aqueous [Co(H3SiO4)2(H2O)4] complex, octahedral, quartet, ligand bound by 2 O, protonated at O ×6; ligand, in any protonation state: silicate
functional: ωB97M-V/SMD//B3LYP-D4 with no outer waters
lowest Wiberg bond order from Co to the ligand's O: 0.20
highest Wiberg bond order from Co to the ligand's O: 0.23
lowest Wiberg bond order from Co to water: 0.13
highest Wiberg bond order from Co to water: 0.15